DFT results

We ran r2SCAN+rVV10 on NaFeSe2 [#1] and found that its bulk modulus B_0 is 28 GPa.